Calculated properties

PET-MAD-S 1.6 (machine-learned potential) gives AlNbO4 (aluminum niobate) (F-43m) a lowest zone-center optical phonon frequency (negative if imaginary) of -32.94 1/cm.